| compound | symmetry | case | theory | Mg–Si nearest-neighbour bond length for charge +2 [angstrom] |
|---|---|---|---|---|
| zinc-blende GeSi | F-43m | interstitial Mg | DD-RSH-CAM | 2.53 |